| Formula | Method | d<sub>TS</sub>(Ir-F), breaking bond [Å] | Magnitude of the imaginary frequency at the transition state in the rigid-slab approximation [1/cm] | Bader charge on the adsorbate in the transition state (net) [e] | Zero-point vibrational energy correction to the forward reaction barrier [eV] |
|---|---|---|---|---|---|
| IrF<sub>5</sub>(a) → IrF<sub>4</sub>(a) + F(a) on IrAl(110)-Al/Ir | rev-vdW-DF2 | 2.44 | 146 | -2.27 | -0.02 |